Computed values

formula  space group  system  theory  remark  substitution energy [eV]
Cd₄Hg₃SeTe₆  P1  As-for-Te substitution (site 3 of 6), site fraction 1/12  N12  doubtful: it includes the strain energy of another functional's geometry  1.3
B1 lead monosulfide  -  Au-for-Pb substitution, site fraction 1/16  HSE  doubtful: it includes the strain energy of another functional's geometry  2.3
Ti₃C₂Si  P6₃/mmc  Hf-for-Ti substitution (3-fold site), site fraction 1/24  r²SCAN  -  0.2
3R-silver gallate  -  Ti-for-Ag substitution, site fraction 1/7  GGA-PBEsol  -  -0.8
Pt₂Al₃  P3̄m1  As-for-Pt substitution, site fraction 1/18  HSE  -  3.7
Ag₃SbTe₄  Pmn2₁  Hf-for-Sb substitution, site fraction 1/4  GGA-PBEsol  -  -1.5
In₄AlN₅  I4̄m2  C-for-N substitution (site 3 of 3), site fraction 1/25  GGA-PBEsol  -  3.7
AuAgIn₄  P4/mmm  Pt-for-Ag substitution, site fraction 1/4  MS1  doubtful: it includes the strain energy of another functional's geometry  -1.4
Ni4AgIn  F-43m  Pd substituting for Ag, 1 in 4  PET-OMAD-S (machine-learned potential)  not the ground state  -0.6
SnSb₃  Pmm2  Si-for-Sb substitution (next to 2 Sb and 4 Sn), site fraction 1/24  r²SCAN  doubtful: the cells may differ in a second way, such as a distortion that only some of them made, so their differences needn't come from the stated change  1.0
Ti3Ga  Pm-3n  Ge substituting for Ga, 1 in 8  HSE  -  -0.4
TaW₂MoP₄  P3m1  S-for-P substitution (next to 3 Mo and 3 W), site fraction 1/16  PET-MAD-S 1.6 (machine-learned potential)  -  0.8